r²SCAN-L predicts that Al$_{4}$Ga$_{3}$N$_{3}$As$_{4}$ (space group Imm2) has an average DOS within approximately ±0.4 eV of the Fermi level of 0.113 states/eV per atom.
PBEsol+DMFT predicts that Ti substituting for Cr in CrNi6Sn (space group P4/mmm) (1 in 4) has a long-time d-shell moment in the paramagnet (maximum over sites) of 2.726 μB and an instantaneous d-shell moment (maximum over sites) of 3.202 μB.
B3PW91 gives ordered PtSe$_{0.125}$S$_{0.875}$ (space group P1) a calculated energy band gap of 1.5 eV.
DFT-PBEsol gives the (001) surface of InNbO4 (space group P2/c) (5.1 Å film) an IP of 7.0 eV.
BLYP predicts that Sb substituting for Ni (site 2 of 2) in α-MoNiO$_{4}$ (on 1 of 4 sublattice sites) has a calculated widest DOS gap near the Fermi level E$_{F}$ of 0.763 eV and a calculated energy gap between occupied and unoccupied states of 0.000 eV. Experimentally, undoped MoNiO4 (C2/m) has a band gap of 2.0 eV.
DFT-r2SCAN predicts that neutral antisite Al on the Cr sublattice (next to 10 Al and 4 Cr) in AlCr (space group Pnma) (periodic cell with 32 atoms) (remark: doubtful: the moment doesn't fit the electron count, so bands are partly filled on this k-mesh) has a total spin magnetic moment of the cell of 2.47 μB and a highest spin moment of any atom of 2.545 μB.
PET-MAD-S 1.6 (machine-learned potential) gives NiCs$_{2}$Po$_{2}$ (space group Immm) an average volume per atom of 39 Å^3/atom.
DFT-PBEsol predicts that a B substitutional on C (B_{C}) in U2RhC2 (space group No. 139) (1 of 10 replaced) has an average DOS within approximately ±0.4 eV of the Fermi level of 1.658 states/eV per atom, an electron spin polarization in an energy window around E$_{F}$ of 35.84 %, a total spin magnetic moment of the cell of 7.045 μB and a highest spin moment of any atom of 0.604 μB.